formula  symmetry  case  method  remark  result
Ba<sub>2</sub>Sr<sub>4</sub>PbSnO<sub>2</sub>  P-4m2, #115  -  DFT-PBE  -  calculated bandgap energy 0.00 eV
Pb4SSe2Te  C2/m  (100) surface, 14.2 Å film  DFT-PBEsol  -  surface energy 0.48 J m-2
(110) NiCu<sub>3</sub> surface  Pmmm, #47  6.2 Å film  DFT-PBE  -  surface energy 1.47 J m-2
(111) L12 MgAg<sub>3</sub> surface  -  9.4 Å film  DFT-PBEsol  doubtful  density of states N(E) averaged over approximately E<sub>F</sub> ± 0.2 eV 0.479 states/eV per atom